DFT results

Within r2SCAN+SOC, a (11-20) slab of Pb3SnS3Se (R3m) (10.4 Å thin film) (remark: doubtful: it includes the strain energy of another functional's geometry) is found to have a surface energy of 0.31 J/m².
Within TASK, a (001) slab of WMo2O6 (P42/mnm) (16.2 Å thin film) is found to have a work function of 3.27 eV.
Within r²SCAN, a (101) slab of Ca5Pd4Ag (P4/mmm) (10.3 Å thin film) is found to have a mean distance to the nearest neighbour of 2.903 Å, a distance between the film's outermost nuclei of 9.733 Å and a shortest distance between two atoms of 2.793 Å.
Within r2SCAN+D4, an As-on-S substitution (As_S) (next to 1 Sb) in Rb2Ba3Cu2Sb2S10 (P-1) (1 out of 20) (remark: doubtful) is found to have a calculated widest gap near the Fermi level of 0.799 eV.
A Li-on-Zn substitution (Li_Zn) in TiZnIn2 (P4/mmm) (1 out of 8) was studied in HSE06, where its density of states within about 0.4 eV of the Fermi level equals 0.282 states/eV per atom.
A neutral Ru-on-vanadium antisite (Ru_V) in VRuCoPt (Pmmm) (simulation box of 32 atoms) was studied in r2SCAN+SOC, where its density of states within about 0.4 eV of the Fermi level equals 0.881 states/eV per atom.
Within HSE12s, a (110) film of TiIrO4 (about 9 Å thick ({100} on the underlying tetragonal axes), with Se for the outermost O) is found to have a calculated band gap of 0.00 eV.
Within r²SCAN, a neutral Al vacancy (site 2 of 7) in Al7As6Sb (R3m) (42-atom cell) is found to have a calculated widest gap near the Fermi level of 0.592 eV and a calculated gap between filled and empty levels of 0.000 eV.